Simulation summary

1. platinum tantalum selenide PtTaSe4 (C2/m): r2SCAN+rVV10 ΔEf -0.6 eV/atom
2. LiAgHgTaTe4 (P222): HSE (remark: doubtful: it includes the strain energy of another functional's geometry) ΔEf -0.4 eV/atom
3. Y3Sc3P2As3Sb (Cm): GGA-PBEsol ΔEf -1.4 eV/atom
4. lead nickel sulfide Pb3Ni2S5 (Cmmm): rev-vdW-DF2 ΔEf -0.4 eV/atom
5. MgZnSe2 (Pmc21): DFT-LDA (remark: doubtful: it includes the strain energy of another functional's geometry) ΔEf -0.9 eV/atom
6. intermetallic TiNb9 (P4/mmm): RPA@r2SCAN ΔEf 0.0 eV/atom
7. lithium sodium lead chloride LiNaPb2Cl6 (R3), R3 order with 12% unlike pairs: PET-OMAD-S (machine-learned potential) ΔEf -1.4 eV/atom
8. intermetallic ZnIn5 (Cmmm): r2SCAN+SOC (remark: doubtful: it includes the strain energy of another functional's geometry) ΔEf 0.1 eV/atom
9. titanium tin sulfide TiSn3S8 (P3m1): PET-OMat-S+D3(BJ) (machine-learned potential) ΔEf -0.7 eV/atom
10. PbMoO4 (I41/amd): r2SCAN+rVV10 ΔEf -2.0 eV/atom; vs observed: PbMoO4 (wulfenite, I41/a): formation enthalpy -1052.3 kJ/mol (298 K)
11. Ti4MoC2N3 (R3m): PET-OMat-S (machine-learned potential) ΔEf -1.1 eV/atom
12. Ca2Cu2BiSb (P-4m2): HSE ΔEf -0.7 eV/atom